DFT results

1. otherwise clean Si(001)-2×1 with one P atom occupying the closest equivalent top site that is not bonded to the site, reaction H* + H* → H2(g) (recombinative desorption) at neighbouring atoms of two dimers in one row (Si-H and Si-H), 2.36 nm² supercell: r2SCAN+rVV10 (remark: not checked against measurements; a bare dimer is flat rather than buckled in some state; includes a rearrangement after desorption) desorption energy of the gaseous product -0.10 eV
2. aluminum nitride (space group P63mc, hexagonal), Si substituting for Al at a mixed (a+c) threading dislocation, slip vector 1/3⟨11-23⟩, slip plane (1-100), line sense [0001], minimum-energy core found, single defect in a cell 10.0 Å long along the line: HSE06 on r2SCAN geometries (remark: the same calculation in r2SCAN missed its lab check in Si; may not be converged with the cell's size) binding energy to the dislocation (positive if they attract, Fermi level 1.35 eV above the valence band) 0.62 eV, binding energy to the dislocation (positive if they attract, Fermi level 4.15 eV above the valence band) 1.88 eV
3. gas-phase ion-pair formation e⁻ + P(OMe) → P⁻ + OCH3⁺ (rearranged) + e⁻: CCSD(T)//ωB97X-D3(BJ) (remark: not checked against measurements) thermochemical threshold energy at 0 K 9.66 eV
4. a-SiO2 with a surface OH coverage of 4.1 per nm², tetrakis(ethylmethylamido)hafnium adsorbed on a full inhibitor layer of acetic acid (bound by AcOH + OH* → C2H3O2* + H2O; 3.4 per nm²), surface cell area 1.45 nm²: optB88-vdW//r2SCAN+rVV10 (remark: not checked against measurements; one patch of a glass that a learned potential made; the slab has a lower form) molecular adsorption energy (negative if bound) -1.30 eV
5. NaCl-type tin monophosphide: RPBE (remark: not checked against measurements) product ρλ of resistivity and mean free path (constant mean free path) 9.36 ×10⁻¹⁶ Ω m²
6. amorphous InGaZnO4, Zn atom (bonded to 5 O and 1 H; to 5 O without the defect; 1.84 Å from the defect) at an O vacancy holding two H (charge 0; as two H on metals; the missing O was bonded to 1 In and 2 Ga; nearest metals Ga at 2.0 Å, Ga at 2.0 Å, In at 2.4 Å, Zn at 2.9 Å and Zn at 3.0 Å): HSE06 on r2SCAN geometries (remark: such values missed their lab check; a learned potential made the glass) quadrupole coupling C_Q of ⁶⁷Zn -15.9 MHz
7. MeOH adsorbed on GaN(0001), with NH2 on three in four of the top Ga atoms and NH3 on the rest, undissociated, 0.95 molecules/nm²: ωB97M-V//r2SCAN+rVV10 (remark: not checked against measurements; the slab has an unscreened polarization field) adsorption energy (negative if bound) -0.40 eV
8. SrTiO3-based perovskite alloy with 1 La on the Sr sublattice and 1 Al on the Ti sublattice per 4 formula units, lowest arrangement found, (110) film at -2% biaxial strain, space group Pm, pseudocubic axes a ≤ b, single domain at 0 K and fixed strain: LDA (remark: the same calculation in r2SCAN+rVV10 missed its lab check; for one orientation of the dopants; the cell is polar, so this may be a frozen ferroelectric's response; r2SCAN+rVV10 missed a lab check of how strain shifts anatase's soft mode; omits the quantum motion that keeps real SrTiO3 non-polar) polarization induced by 1 MV/cm (normal to the film, in the softer sense) 5.21 μC/cm², energy density stored at 1 MV/cm (normal to the film, in the softer sense) 2.55 J/cm³